Simulation summary

According to optB88-vdW//rev-vdW-DF2, the elementary step *CH + *O → *C + *OH over Ru(10-11) (remark: the same calculation in rev-vdW-DF2 missed its lab check) has an E_act vs. separately adsorbed reactants of 1.93 eV.